Calculated properties

r²SCAN-L gives La3Cu2Al3 in P21/m an average DOS within approximately ±0.4 eV of the Fermi level of 0.748 states/eV per atom.
r²SCAN predicts that neutral antisite carbon on the nitrogen sublattice (site 2 of 2) in trigonal Nb8CN3 in P-3m1 (48-atom host supercell) has an average DOS within approximately ±0.4 eV of the Fermi level of 0.413 states/eV per atom.
PBEsol gives a neutral Au vacancy in AgAuS2 in C2/m (36-atom cell) (remark: doubtful: it relaxed to a cell whose proportions differ from the given one's by over 8%) an average DOS within approximately ±0.4 eV of the Fermi level of 0.287 states/eV per atom.
vdW-DF3-opt2 predicts that a neutral Sc-on-Ga antisite in Sc6Ga2O in Fm-3m (36-atom cell) has an average DOS within approximately ±0.4 eV of the Fermi level of 0.982 states/eV per atom.
r²SCAN+rVV10+SOC gives substitutional strontium on the calcium site in tetragonal Ca2Pd3Al4Ge in P-4m2 (1 out of 8) an average DOS within approximately ±0.4 eV of the Fermi level of 0.436 states/eV per atom.
PBEsol predicts that substitutional copper on the iron site (site 2 of 6) in tetragonal MnFe9CoPt in P4mm (1 out of 18) has an average DOS within approximately ±0.4 eV of the Fermi level of 1.030 states/eV per atom, a DOS spin polarization near E_F of -5.02 %, a total spin magnetic moment of the cell of 47.48 μ_B and a largest local magnetic moment (spin contribution) of 2.705 μ_B.
r²SCAN gives monoclinic La3Rh2Pt7 in C2/m an average DOS within approximately ±0.4 eV of the Fermi level of 0.695 states/eV per atom.
AM05 predicts that the neutral carbon interstitial in tetragonal Y4SnBi2 in I-42d (28-atom host supercell) has an average DOS within approximately ±0.4 eV of the Fermi level of 0.714 states/eV per atom.
HSE06 gives substitutional magnesium on the titanium site in tetragonal HfTiV2Ge2 in I4mm (1 out of 5) an average DOS within approximately ±0.4 eV of the Fermi level of 0.399 states/eV per atom.
AM05 predicts that a neutral vacant molybdenum site in tetragonal Zr2MoAu in P4/mmm (32-atom host supercell) has an average DOS within approximately ±0.4 eV of the Fermi level of 0.828 states/eV per atom.
PBEsol predicts that tetragonal Fe4Pt2Pd in I4mm has an average DOS within approximately ±0.4 eV of the Fermi level of 1.030 states/eV per atom, a DOS spin polarization near E_F of -5.40 % and a largest local magnetic moment (spin contribution) of 2.809 μ_B.
PBEsol gives substitutional germanium on the carbon site in tetragonal Ni6In2C in P4/mmm (1 out of 4) an average DOS within approximately ±0.4 eV of the Fermi level of 0.722 states/eV per atom.
HSE06 gives orthorhombic IrPtB4 in Pmm2 an average DOS within approximately ±0.4 eV of the Fermi level of 0.242 states/eV per atom.
SG4 predicts that neutral interstitial niobium in trigonal Hf2Zr2NbS10 in P-3m1 (45-atom host supercell) has an average DOS within approximately ±0.4 eV of the Fermi level of 0.368 states/eV per atom.
r²SCAN predicts that a neutral Sn vacancy in PtPdSn4 in P4/mmm (24-atom cell) has an average DOS within approximately ±0.4 eV of the Fermi level of 0.371 states/eV per atom.
HSE06 gives rhombohedral Sc8P3Te3S in R-3m an average DOS within approximately ±0.4 eV of the Fermi level of 0.383 states/eV per atom.
v2-sregTM predicts that η-carbide Nb3Cr3C (remark: doubtful: the average over energy may be far from the value at the Fermi level itself, and can even change the other way) has an average DOS within approximately ±0.4 eV of the Fermi level of 0.772 states/eV per atom.
LDA predicts that hexagonal Hf3PtCu2Zn3 in P-62m has an average DOS within approximately ±0.4 eV of the Fermi level of 0.741 states/eV per atom.
r²SCAN predicts that monoclinic BaIn4Sb2 in C2/m has an average DOS within approximately ±0.4 eV of the Fermi level of 0.290 states/eV per atom.
PBEsol predicts that trigonal Ag3O in P-31m has an average DOS within approximately ±0.4 eV of the Fermi level of 0.223 states/eV per atom.
PBEsol predicts that a neutral vacant hafnium site (next to 12 Fe, 3 Ga and 1 Hf) in monoclinic Hf3Fe8Ga in Cm (36-atom host supercell) has an average DOS within approximately ±0.4 eV of the Fermi level of 0.928 states/eV per atom, a DOS spin polarization near E_F of -5.98 %, a total spin magnetic moment of the cell of 35.65 μ_B and a largest local magnetic moment (spin contribution) of 1.822 μ_B.
PBEsol predicts that substitutional scandium on the niobium site in D022 NbAl3 (Sc doping level: 20%) has an average DOS within approximately ±0.4 eV of the Fermi level of 0.294 states/eV per atom.
r²SCAN gives rhombohedral TiNbC in R3m an average DOS within approximately ±0.4 eV of the Fermi level of 0.669 states/eV per atom.
PBEsol gives Au in Im-3m an average DOS within approximately ±0.4 eV of the Fermi level of 0.278 states/eV per atom.